{"compound": "fluorine diffusion along the Σ5 (310)[001] symmetric tilt grain boundary in fcc iridium", "method": "PBEsol", "remark": "the same calculation in r2SCAN missed its lab check", "energy of the substitutional F above the most stable state of F there [eV]": 0.03, "energy of the pair of substitutional F and a vacancy on Ir sites above the most stable state of F there [eV]": 1.10, "energy of the interstitial F above the most stable state of F there [eV]": 0.00}
{"compound": "grain-boundary diffusion of F in the bcc Mo Σ13 (431)[-111] symmetric tilt boundary", "method": "r2SCAN", "remark": "this method missed its lab check", "energy of the substitutional F above the most stable state of F there [eV]": 0.46, "energy of the interstitial F above the most stable state of F there [eV]": 0.00}
{"compound": "F diffusion along the Σ9 (221)[1-10] symmetric tilt grain boundary in bcc W", "method": "PBEsol", "remark": "the same calculation in r2SCAN missed its lab check", "energy of the substitutional F above the most stable state of F there [eV]": 0.00}